Crystal, Space group, Functional, Formation enthalpy [eV per atom], experimental value
Mn2ZnAs2 (manganese zinc arsenide), "P-3m1, #164", SCAN, -0.22, -
NaCl-type lanthanum phosphide, -, revTPSS, -1.63, formation enthalpy = -1.57 eV/atom (NaCl type)